DFT results

Calculations on an As dangling bond (backed by one Al, one Ga and one In) with added F near the interface of Al2O3 on As-terminated In0.5Ga0.5As(001) (bottom As-terminated (001) In0.5Ga0.5As/Al2O3 interface #2, site 0.8 Å into In0.5Ga0.5As) with DFT-HSE06 (remark: one site in one model; a lower structure may be missing; the passivant doesn't stay bonded at the defect; the defect moves or rebonds away from this site; this method missed its lab check) yield a defect transition level (-1/-2) above EV of In0.5Ga0.5As of 0.36 eV.